Relaxed structures from a DFT study of CH2OH adsorbed on Ir(211) precovered with 1.6 acac per nm²

They can include metastable forms and reference structures, such as a clean host or a free molecule. Learned potentials proposed many of the starting structures, and made any amorphous part.

A slab (C16H24Ir120O7), relaxed in rev-vdW-DF2 with the first 60 atoms held:
167
Lattice="13.643 0 0 -2.7286 13.3674 0 0 0 27.5" pbc="T T F"
Ir 6.822 0 6
Ir -0.273 1.337 6
Ir 6.276 2.674 6
Ir -0.819 4.01 6
Ir 5.73 5.347 6
Ir -1.364 6.684 6
Ir 5.184 8.02 6
Ir -1.91 9.357 6
Ir 4.639 10.694 6
Ir -2.456 12.031 6
Ir 2.183 0.446 6.788
Ir 8.732 1.782 6.788
Ir 1.637 3.119 6.788
Ir 8.186 4.456 6.788
Ir 1.091 5.792 6.788
Ir 7.64 7.129 6.788
Ir 0.546 8.466 6.788
Ir 7.094 9.803 6.788
Ir 0 11.139 6.788
Ir 6.549 12.476 6.788
Ir 11.187 0.891 7.575
Ir 4.093 2.228 7.575
Ir 10.642 3.565 7.575
Ir 3.547 4.901 7.575
Ir 10.096 6.238 7.575
Ir 3.002 7.575 7.575
Ir 9.55 8.912 7.575
Ir 2.456 10.248 7.575
Ir 9.004 11.585 7.575
Ir 1.91 12.922 7.575
Ir 0 0 8.363
Ir 6.549 1.337 8.363
Ir -0.546 2.674 8.363
Ir 6.003 4.01 8.363
Ir -1.091 5.347 8.363
Ir 5.457 6.684 8.363
Ir -1.637 8.02 8.363
Ir 4.912 9.357 8.363
Ir -2.183 10.694 8.363
Ir 4.366 12.031 8.363
Ir 9.004 0.446 9.151
Ir 1.91 1.782 9.151
Ir 8.459 3.119 9.151
Ir 1.364 4.456 9.151
Ir 7.913 5.792 9.151
Ir 0.819 7.129 9.151
Ir 7.367 8.466 9.151
Ir 0.273 9.803 9.151
Ir 6.822 11.139 9.151
Ir -0.273 12.476 9.151
Ir 4.366 0.891 9.938
Ir 10.914 2.228 9.938
Ir 3.82 3.565 9.938
Ir 10.369 4.901 9.938
Ir 3.274 6.238 9.938
Ir 9.823 7.575 9.938
Ir 2.729 8.912 9.938
Ir 9.277 10.248 9.938
Ir 2.183 11.585 9.938
Ir 8.732 12.922 9.938
Ir 6.796 -0.001 10.714
Ir 13.332 1.326 10.719
Ir 6.245 2.666 10.719
Ir 12.799 4.012 10.714
Ir 5.702 5.34 10.712
Ir 12.245 6.676 10.718
Ir 5.152 8.015 10.716
Ir 11.704 9.356 10.717
Ir 4.613 10.691 10.712
Ir 11.16 12.028 10.716
Ir 7.608 7.122 11.45
Ir 2.149 0.441 11.461
Ir 8.708 1.777 11.459
Ir 1.602 3.108 11.458
Ir 8.16 4.454 11.464
Ir 1.069 5.795 11.457
Ir 0.507 8.461 11.455
Ir 7.064 9.801 11.459
Ir -0.023 11.139 11.454
Ir 6.529 12.475 11.452
Ir 4.107 2.207 12.323
Ir 10.654 3.568 12.28
Ir 3.561 4.893 12.252
Ir 10.098 6.239 12.328
Ir 3.011 7.605 12.31
Ir 9.551 8.905 12.266
Ir 2.456 10.252 12.262
Ir 9.009 11.588 12.3
Ir 1.917 12.924 12.296
Ir 11.193 0.886 12.351
Ir 0.001 0.007 13.135
Ir 6.568 1.331 13.137
Ir -0.543 2.67 13.083
Ir 6.02 4.009 13.119
Ir -1.068 5.351 13.115
Ir 5.448 6.679 13.114
Ir 12.005 8.014 13.117
Ir 4.923 9.361 13.13
Ir -2.167 10.696 13.121
Ir 4.36 12.031 13.101
Ir 8.996 0.442 13.778
Ir 1.905 1.794 13.786
Ir 8.438 3.109 13.752
Ir 1.338 4.447 13.769
Ir 7.887 5.81 13.787
Ir 0.818 7.148 13.795
Ir 7.321 8.44 13.761
Ir 0.234 9.781 13.764
Ir 6.761 11.156 13.766
Ir -0.333 12.489 13.767
Ir 3.747 3.554 14.541
Ir 3.171 6.182 14.535
Ir 9.191 10.221 14.539
Ir 2.096 11.561 14.535
Ir 4.306 0.869 14.558
Ir 10.307 4.902 14.58
Ir 9.722 7.575 14.573
Ir 2.649 8.915 14.579
Ir 8.67 12.883 14.564
Ir 10.823 2.201 14.652
H 5.668 4.584 15.844
O 12.459 2.734 15.99
O 4.791 4.521 16.302
C 4.207 5.872 16.294
H -1.499 10.033 16.293
H 5.071 11.459 16.286
O 9.832 2.686 16.413
H 5.009 6.608 16.45
O 10.172 8.259 16.424
O 3.134 9.641 16.402
C 10.049 9.618 16.407
C 2.984 10.996 16.392
C 12.401 3.873 16.535
C 11.212 4.701 16.509
O 4.249 0.548 16.631
C 9.905 4.019 16.567
C 8.677 10.162 16.588
C 1.596 11.505 16.59
O 8.623 12.572 16.634
H 0.359 5.242 16.709
H 11.16 11.437 16.797
H 4.059 12.838 16.792
H 7.955 9.392 16.893
C 11.275 10.347 16.891
H 0.905 10.715 16.912
C 4.191 11.751 16.88
H 7.828 4.289 17.015
H 11.288 5.669 17.015
H 3.486 5.884 17.126
C 8.434 11.464 17.211
C 1.315 12.802 17.197
H 0.752 3.585 17.267
C -0.025 4.36 17.256
C 8.804 4.607 17.41
H 8.856 5.703 17.423
H 11.461 10.08 17.948
H 4.375 11.487 17.938
H -0.273 4.685 18.278
H 8.894 4.223 18.441
H -0.392 12.599 18.444
H 6.878 11.069 18.608
C 7.893 11.501 18.608
C 0.681 12.838 18.555
H 3.496 0.473 18.991
H 7.842 12.534 18.973
H 1.116 12.081 19.224
H 8.503 10.881 19.282

A slab (C16H24Ir120O7), relaxed in rev-vdW-DF2 with the first 60 atoms held:
167
Lattice="13.643 0 0 -2.7286 13.3674 0 0 0 27.5" pbc="T T F"
Ir 6.822 0 6
Ir -0.273 1.337 6
Ir 6.276 2.674 6
Ir -0.819 4.01 6
Ir 5.73 5.347 6
Ir -1.364 6.684 6
Ir 5.184 8.02 6
Ir -1.91 9.357 6
Ir 4.639 10.694 6
Ir -2.456 12.031 6
Ir 2.183 0.446 6.788
Ir 8.732 1.782 6.788
Ir 1.637 3.119 6.788
Ir 8.186 4.456 6.788
Ir 1.091 5.792 6.788
Ir 7.64 7.129 6.788
Ir 0.546 8.466 6.788
Ir 7.094 9.803 6.788
Ir 0 11.139 6.788
Ir 6.549 12.476 6.788
Ir 11.187 0.891 7.575
Ir 4.093 2.228 7.575
Ir 10.642 3.565 7.575
Ir 3.547 4.901 7.575
Ir 10.096 6.238 7.575
Ir 3.002 7.575 7.575
Ir 9.55 8.912 7.575
Ir 2.456 10.248 7.575
Ir 9.004 11.585 7.575
Ir 1.91 12.922 7.575
Ir 0 0 8.363
Ir 6.549 1.337 8.363
Ir -0.546 2.674 8.363
Ir 6.003 4.01 8.363
Ir -1.091 5.347 8.363
Ir 5.457 6.684 8.363
Ir -1.637 8.02 8.363
Ir 4.912 9.357 8.363
Ir -2.183 10.694 8.363
Ir 4.366 12.031 8.363
Ir 9.004 0.446 9.151
Ir 1.91 1.782 9.151
Ir 8.459 3.119 9.151
Ir 1.364 4.456 9.151
Ir 7.913 5.792 9.151
Ir 0.819 7.129 9.151
Ir 7.367 8.466 9.151
Ir 0.273 9.803 9.151
Ir 6.822 11.139 9.151
Ir -0.273 12.476 9.151
Ir 4.366 0.891 9.938
Ir 10.914 2.228 9.938
Ir 3.82 3.565 9.938
Ir 10.369 4.901 9.938
Ir 3.274 6.238 9.938
Ir 9.823 7.575 9.938
Ir 2.729 8.912 9.938
Ir 9.277 10.248 9.938
Ir 2.183 11.585 9.938
Ir 8.732 12.922 9.938
Ir 6.795 0 10.713
Ir 13.342 1.331 10.713
Ir 6.245 2.663 10.715
Ir 12.802 4.013 10.711
Ir 5.706 5.344 10.708
Ir 12.244 6.675 10.718
Ir 5.156 8.014 10.72
Ir 11.7 9.357 10.722
Ir 4.616 10.69 10.709
Ir 11.158 12.024 10.722
Ir 8.707 1.773 11.448
Ir 6.527 12.466 11.448
Ir 2.151 0.442 11.461
Ir 1.615 3.114 11.452
Ir 8.16 4.451 11.456
Ir 1.056 5.792 11.467
Ir 7.607 7.134 11.484
Ir 0.504 8.461 11.458
Ir 7.07 9.792 11.486
Ir -0.026 11.137 11.455
Ir 11.188 0.878 12.295
Ir 4.108 2.21 12.325
Ir 10.652 3.561 12.264
Ir 3.56 4.894 12.255
Ir 10.109 6.226 12.321
Ir 3.011 7.607 12.312
Ir 9.545 8.908 12.291
Ir 2.457 10.252 12.264
Ir 9.009 11.594 12.345
Ir 1.916 12.926 12.296
Ir 0.002 0.009 13.11
Ir 6.569 1.335 13.145
Ir -0.521 2.682 13.096
Ir 6.014 4.014 13.115
Ir -1.089 5.35 13.139
Ir 5.452 6.67 13.101
Ir 12.003 8.015 13.115
Ir 4.915 9.365 13.107
Ir -2.163 10.7 13.14
Ir 4.362 12.036 13.109
Ir 8.964 0.425 13.762
Ir 1.903 1.8 13.783
Ir 8.415 3.111 13.751
Ir 1.336 4.449 13.776
Ir 7.922 5.773 13.78
Ir 0.822 7.151 13.798
Ir 7.335 8.453 13.834
Ir 0.232 9.78 13.766
Ir 6.768 11.173 13.77
Ir -0.33 12.492 13.767
Ir 10.867 2.238 14.514
Ir 3.753 3.559 14.543
Ir 3.177 6.184 14.538
Ir 2.095 11.562 14.534
Ir 4.303 0.871 14.559
Ir 10.291 4.854 14.592
Ir 9.787 7.554 14.551
Ir 2.655 8.916 14.584
Ir 9.194 10.232 14.589
Ir 8.695 12.94 14.579
H 5.685 4.547 15.898
O 6.801 8.422 15.926
H 0.535 1.403 16.339
O 4.784 4.508 16.306
C 4.238 5.875 16.282
H 5.071 11.542 16.282
H 5.061 6.593 16.407
O 3.172 9.666 16.394
C 2.993 11.019 16.387
C 11.677 2.285 16.48
C 10.341 2.859 16.546
H 12.505 3 16.536
O 10.284 4.229 16.513
O 9.906 7.999 16.491
C 9.824 9.349 16.527
H -2.511 13.022 16.491
O 4.219 0.542 16.632
C 12.082 0.88 16.557
H -1.72 9.773 16.569
C 8.502 10.002 16.587
C 1.596 11.499 16.59
O 8.524 13.234 16.667
C -0.097 0.648 16.834
H 8.229 2.536 16.765
C 7.292 9.194 16.784
H 4.014 12.889 16.779
H 0.918 10.697 16.91
C 4.18 11.806 16.873
H 3.522 5.92 17.117
H 9.242 1.106 17.154
C 9.171 2.199 17.223
C 11.023 10.007 17.158
H 8.502 10.941 17.154
H 10.897 11.094 17.216
C 1.295 12.793 17.196
H 0.06 0.729 17.926
H 4.372 11.557 17.933
H 5.574 8.9 18.037
C 6.611 9.25 18.119
H 11.159 9.597 18.175
H 9.166 2.498 18.286
H 6.644 10.268 18.53
H -0.358 12.421 18.483
C 0.671 12.815 18.559
H 7.165 8.597 18.815
H 3.359 0.471 18.948
H 1.213 12.157 19.254

A slab (C16H24Ir120O7), relaxed in rev-vdW-DF2 with the first 60 atoms held:
167
Lattice="13.643 0 0 -2.7286 13.3674 0 0 0 27.5" pbc="T T F"
Ir 6.822 0 6
Ir -0.273 1.337 6
Ir 6.276 2.674 6
Ir -0.819 4.01 6
Ir 5.73 5.347 6
Ir -1.364 6.684 6
Ir 5.184 8.02 6
Ir -1.91 9.357 6
Ir 4.639 10.694 6
Ir -2.456 12.031 6
Ir 2.183 0.446 6.788
Ir 8.732 1.782 6.788
Ir 1.637 3.119 6.788
Ir 8.186 4.456 6.788
Ir 1.091 5.792 6.788
Ir 7.64 7.129 6.788
Ir 0.546 8.466 6.788
Ir 7.094 9.803 6.788
Ir 0 11.139 6.788
Ir 6.549 12.476 6.788
Ir 11.187 0.891 7.575
Ir 4.093 2.228 7.575
Ir 10.642 3.565 7.575
Ir 3.547 4.901 7.575
Ir 10.096 6.238 7.575
Ir 3.002 7.575 7.575
Ir 9.55 8.912 7.575
Ir 2.456 10.248 7.575
Ir 9.004 11.585 7.575
Ir 1.91 12.922 7.575
Ir 0 0 8.363
Ir 6.549 1.337 8.363
Ir -0.546 2.674 8.363
Ir 6.003 4.01 8.363
Ir -1.091 5.347 8.363
Ir 5.457 6.684 8.363
Ir -1.637 8.02 8.363
Ir 4.912 9.357 8.363
Ir -2.183 10.694 8.363
Ir 4.366 12.031 8.363
Ir 9.004 0.446 9.151
Ir 1.91 1.782 9.151
Ir 8.459 3.119 9.151
Ir 1.364 4.456 9.151
Ir 7.913 5.792 9.151
Ir 0.819 7.129 9.151
Ir 7.367 8.466 9.151
Ir 0.273 9.803 9.151
Ir 6.822 11.139 9.151
Ir -0.273 12.476 9.151
Ir 4.366 0.891 9.938
Ir 10.914 2.228 9.938
Ir 3.82 3.565 9.938
Ir 10.369 4.901 9.938
Ir 3.274 6.238 9.938
Ir 9.823 7.575 9.938
Ir 2.729 8.912 9.938
Ir 9.277 10.248 9.938
Ir 2.183 11.585 9.938
Ir 8.732 12.922 9.938
Ir 6.796 0 10.708
Ir 13.332 1.326 10.721
Ir 6.253 2.675 10.72
Ir 12.797 4.008 10.712
Ir 5.698 5.34 10.719
Ir 12.248 6.681 10.719
Ir 5.155 8.014 10.718
Ir 11.706 9.351 10.719
Ir 4.609 10.684 10.714
Ir 11.159 12.028 10.717
Ir 7.61 7.122 11.444
Ir -0.029 11.134 11.449
Ir 2.148 0.441 11.456
Ir 8.715 1.78 11.451
Ir 1.601 3.108 11.461
Ir 8.159 4.457 11.461
Ir 1.069 5.786 11.458
Ir 0.513 8.462 11.465
Ir 7.068 9.799 11.454
Ir 6.521 12.474 11.457
Ir 4.103 2.221 12.298
Ir 10.653 3.571 12.278
Ir 3.56 4.86 12.299
Ir 10.102 6.241 12.33
Ir 3.013 7.577 12.274
Ir 9.552 8.907 12.266
Ir 2.464 10.277 12.3
Ir 9.011 11.589 12.298
Ir 1.909 12.926 12.257
Ir 11.188 0.889 12.351
Ir 6.563 1.335 13.111
Ir 13.081 2.672 13.085
Ir 6.018 4.013 13.143
Ir -1.077 5.346 13.107
Ir 5.45 6.671 13.142
Ir -1.626 8.024 13.124
Ir 4.917 9.356 13.134
Ir -2.176 10.688 13.113
Ir 4.355 12.034 13.101
Ir -2.717 13.364 13.153
Ir 8.434 3.103 13.743
Ir 8.994 0.445 13.777
Ir 1.855 1.793 13.769
Ir 1.345 4.454 13.78
Ir 7.885 5.814 13.779
Ir 0.8 7.125 13.793
Ir 7.314 8.435 13.754
Ir 0.286 9.806 13.795
Ir 6.752 11.156 13.762
Ir -0.32 12.457 13.76
Ir 4.293 0.868 14.539
Ir 3.171 6.213 14.497
Ir 9.171 10.213 14.529
Ir 3.752 3.556 14.559
Ir 10.298 4.901 14.578
Ir 9.721 7.578 14.574
Ir 2.664 8.878 14.559
Ir 2.08 11.591 14.553
Ir 8.667 12.881 14.563
Ir 10.815 2.201 14.656
O 12.425 2.743 16.021
H 7.3 0.696 16.263
C 5.194 0.278 16.388
O 9.78 2.686 16.395
O 10.132 8.275 16.429
C 3.617 9.041 16.436
C 9.969 9.631 16.426
H -1.592 10.13 16.381
O 2.576 12.276 16.405
C 11.156 4.702 16.532
C 3.825 0.815 16.595
O 3.739 3.227 16.643
C 12.351 3.884 16.562
C 9.849 4.021 16.55
H 0.375 5.176 16.619
H 4.236 8.147 16.596
C 8.571 10.117 16.564
O 8.493 12.529 16.623
O 4.413 10.154 16.702
H 3.862 10.972 16.655
H 6.315 2.089 16.775
H 7.864 9.317 16.819
H 3.112 0.044 16.919
C 6.426 0.999 16.861
H 7.755 4.363 16.873
H 10.995 11.479 16.889
H 11.22 5.669 17.039
C 11.152 10.394 16.958
H 2.703 9.006 17.069
C 8.205 11.407 17.139
C 3.59 2.116 17.225
C -0.072 4.391 17.262
C 8.715 4.612 17.347
H 0.666 3.589 17.379
H 8.807 5.704 17.418
H 6.622 0.734 17.916
H 11.319 10.11 18.012
H 6.36 11.035 18.096
H -0.318 4.852 18.229
H 8.725 4.178 18.363
C 7.362 11.415 18.375
C 3.106 2.139 18.644
H 2.101 1.686 18.688
H 7.264 12.434 18.768
H 3.056 3.167 19.021
H 7.762 10.734 19.14
H 3.756 1.526 19.287

A slab (C16H24Ir120O7), relaxed in rev-vdW-DF2 with the first 60 atoms held:
167
Lattice="13.643 0 0 -2.7286 13.3674 0 0 0 27.5" pbc="T T F"
Ir 6.822 0 6
Ir -0.273 1.337 6
Ir 6.276 2.674 6
Ir -0.819 4.01 6
Ir 5.73 5.347 6
Ir -1.364 6.684 6
Ir 5.184 8.02 6
Ir -1.91 9.357 6
Ir 4.639 10.694 6
Ir -2.456 12.031 6
Ir 2.183 0.446 6.788
Ir 8.732 1.782 6.788
Ir 1.637 3.119 6.788
Ir 8.186 4.456 6.788
Ir 1.091 5.792 6.788
Ir 7.64 7.129 6.788
Ir 0.546 8.466 6.788
Ir 7.094 9.803 6.788
Ir 0 11.139 6.788
Ir 6.549 12.476 6.788
Ir 11.187 0.891 7.575
Ir 4.093 2.228 7.575
Ir 10.642 3.565 7.575
Ir 3.547 4.901 7.575
Ir 10.096 6.238 7.575
Ir 3.002 7.575 7.575
Ir 9.55 8.912 7.575
Ir 2.456 10.248 7.575
Ir 9.004 11.585 7.575
Ir 1.91 12.922 7.575
Ir 0 0 8.363
Ir 6.549 1.337 8.363
Ir -0.546 2.674 8.363
Ir 6.003 4.01 8.363
Ir -1.091 5.347 8.363
Ir 5.457 6.684 8.363
Ir -1.637 8.02 8.363
Ir 4.912 9.357 8.363
Ir -2.183 10.694 8.363
Ir 4.366 12.031 8.363
Ir 9.004 0.446 9.151
Ir 1.91 1.782 9.151
Ir 8.459 3.119 9.151
Ir 1.364 4.456 9.151
Ir 7.913 5.792 9.151
Ir 0.819 7.129 9.151
Ir 7.367 8.466 9.151
Ir 0.273 9.803 9.151
Ir 6.822 11.139 9.151
Ir -0.273 12.476 9.151
Ir 4.366 0.891 9.938
Ir 10.914 2.228 9.938
Ir 3.82 3.565 9.938
Ir 10.369 4.901 9.938
Ir 3.274 6.238 9.938
Ir 9.823 7.575 9.938
Ir 2.729 8.912 9.938
Ir 9.277 10.248 9.938
Ir 2.183 11.585 9.938
Ir 8.732 12.922 9.938
Ir 6.795 0 10.714
Ir 13.342 1.333 10.713
Ir 6.246 2.669 10.721
Ir 12.803 4.011 10.71
Ir 5.705 5.344 10.711
Ir 12.245 6.676 10.717
Ir 5.154 8.014 10.722
Ir 11.703 9.356 10.722
Ir 4.615 10.687 10.711
Ir 11.157 12.022 10.721
Ir 8.707 1.774 11.448
Ir 6.527 12.466 11.448
Ir 2.15 0.441 11.46
Ir 1.619 3.114 11.453
Ir 8.16 4.452 11.453
Ir 1.054 5.791 11.471
Ir 7.61 7.134 11.483
Ir 0.509 8.459 11.458
Ir 7.07 9.793 11.485
Ir -0.024 11.139 11.454
Ir 11.189 0.879 12.295
Ir 4.118 2.197 12.303
Ir 10.65 3.563 12.264
Ir 3.555 4.906 12.264
Ir 10.109 6.227 12.321
Ir 3.011 7.579 12.341
Ir 9.546 8.911 12.291
Ir 2.46 10.242 12.266
Ir 9.009 11.596 12.346
Ir 1.915 12.928 12.296
Ir 0.001 0.009 13.11
Ir 6.567 1.339 13.145
Ir -0.521 2.685 13.098
Ir 5.998 4.015 13.136
Ir 12.549 5.351 13.139
Ir 5.471 6.667 13.11
Ir -1.634 8.013 13.122
Ir 4.916 9.361 13.108
Ir -2.166 10.7 13.139
Ir 4.362 12.034 13.11
Ir 8.412 3.112 13.749
Ir 8.963 0.425 13.761
Ir 1.902 1.795 13.782
Ir 1.328 4.45 13.775
Ir 7.924 5.773 13.777
Ir 0.816 7.151 13.796
Ir 7.339 8.453 13.833
Ir 0.232 9.787 13.763
Ir 6.767 11.173 13.77
Ir -0.331 12.491 13.768
Ir 10.862 2.239 14.511
Ir 3.22 6.216 14.532
Ir 2.093 11.569 14.531
Ir 4.305 0.882 14.557
Ir 3.701 3.576 14.558
Ir 10.289 4.854 14.594
Ir 9.792 7.555 14.55
Ir 2.648 8.919 14.59
Ir 9.194 10.233 14.591
Ir 8.696 12.942 14.582
O 6.794 8.418 15.904
H 0.525 1.366 16.332
H 5.06 11.554 16.294
O 3.16 9.678 16.398
C 2.982 11.03 16.387
C 12.069 0.862 16.55
C 11.674 2.272 16.474
C 10.344 2.859 16.545
H 12.508 2.98 16.528
C 3.982 4.22 16.498
O 10.302 4.229 16.515
O 9.9 7.997 16.493
C 9.812 9.346 16.534
H -2.531 12.991 16.504
O 4.207 0.554 16.635
H -1.735 9.79 16.586
C 8.489 9.995 16.585
C 1.583 11.509 16.586
H 5.053 4.343 16.71
O 3.415 5.586 16.674
O 8.501 13.223 16.668
C -0.112 0.622 16.836
H 8.229 2.563 16.761
C 7.279 9.181 16.77
H 4.001 12.898 16.791
H 2.476 5.491 16.928
H 0.906 10.705 16.902
C 4.167 11.816 16.882
H 9.223 1.117 17.143
C 9.165 2.21 17.217
H 3.51 3.545 17.229
C 11.005 10.006 17.177
H 8.48 10.933 17.153
C 1.269 12.8 17.187
H 10.867 11.091 17.251
H 0.042 0.713 17.928
H 4.354 11.563 17.942
H 5.56 8.853 18.005
C 6.591 9.215 18.101
H 11.142 9.583 18.188
H 9.163 2.505 18.282
H -0.416 12.406 18.429
H 6.614 10.228 18.526
C 0.605 12.812 18.533
H 7.147 8.556 18.791
H 3.271 0.468 18.924
H 1.136 12.161 19.243
